Simulation summary

r²SCAN+rVV10 run on α-cristobalite SiO2(101) with 4.9 Q3 silanols (single Si-OH) per nm², reaction O-MoCl4* + H2S → O-MoCl3(SH)* + HCl (co-reactant's ligand exchange; following O-H* + MoCl5 → O-MoCl4* + HCl; the grafted Mo is bonded to one O of the surface), 1.63 nm² slab cell (remark: not checked against measurements) finished: precursor-state adsorption energy before reaction (negative = bound) = -0.77 eV, E(separated products) − E(separated reactants) = 0.08 eV, energy of the separated products relative to the separated reactants, at the best site found = -0.11 eV, energy of the adsorbed products relative to the separated reactants, before desorption = -0.43 eV, desorption energy E_des (gaseous product) = 0.51 eV
rev-vdW-DF2//r²SCAN+rVV10 run on amorphous Si3N4 with 4.3 NH2 and 4.3 NH per nm², reaction N-H* + SiMe3(NMe2) → N-SiMe3* + HNMe2 (first ligand exchange), 1.16 nm² cell (remark: not checked against measurements; one patch of a glass that a learned potential made) finished: precursor-state adsorption energy before reaction (negative = bound) = -0.60 eV, energy of the separated products relative to the separated reactants, at the best site found = -0.53 eV